The (0001) surface of CaSnTeO6 (space group P-31c) (ending in half a plane of Ca over 3 O, from the bulk band edges) was studied in HSE06, where its electron affinity equals 2.12 eV.

Within r2SCAN+rVV10, C₉H₁₀AgNO₃(001) surface (space group P2₁, No. 4) (terminated by H over H and C, from the bulk band edges) is found to have an electron affinity of 1.89 eV.

CaFeOSe(010) surface (space group Cmc2₁, No. 36) (terminated by Ca over Se, from the bulk band edges) was studied in HSE06, where its electron affinity equals 1.63 eV.

The (110) surface of AgMg2AlS4 (space group I-42m) (ending in AgAlS2 over S, from the bulk band edges) was studied in r²SCAN, where its electron affinity equals 3.50 eV.

Within r2SCAN+rVV10, BaAg₂SiSe₄(001) surface (space group I4̄2m, No. 121) (terminated by half a layer of Ag over 2 Se, from the bulk band edges) is found to have an electron affinity of 4.04 eV.

Within r2SCAN+U, trirutile nickel(II) antimonate(110) surface (terminated by 3 O over Ni₂Sb₄O₆, from the bulk band edges) is found to have an electron affinity of 6.44 eV.

Within HSE06, the (010) surface of monoclinic InVO4 (space group C2/m) (ending in 2 O (out of 6 O) over In, half a plane of V, 4 O (out of 6 O) and In2V2O4, from the bulk band edges) is found to have an electron affinity of 3.48 eV.

The (101) facet of Sc₂VO₄(AsO₄) (space group I4̄m2, No. 119) (terminated by Sc over 2 O, O and VO, from the bulk band edges) was studied in HSE06, where its electron affinity equals 2.76 eV.

Within HSE06, ordered Ge₀.₄₃₇₅Si₀.₅₆₂₅(120) surface (space group P1, No. 1) (terminated by Ge₃Si₅ over Ge₄Si₄, from the bulk band edges) is found to have an electron affinity of 4.03 eV.

The (103) surface of AgCuCdGeSe4 (space group I-4) (ending in Se over Ge, from the bulk band edges) was studied in r2SCAN+rVV10, where its electron affinity equals 5.15 eV.

Within r2SCAN+U, low-temperature 4H-strontium manganese trioxide(001) surface (terminated by O over Mn, from the bulk band edges) is found to have an electron affinity of 5.70 eV.

Ba₃NiSb₂O₉(101̄0) surface (space group P6₃/mmc, No. 194) (terminated by half a layer of Ba₂Ni₂ over O, from the bulk band edges) was studied in r2SCAN+U, where its electron affinity equals 1.59 eV.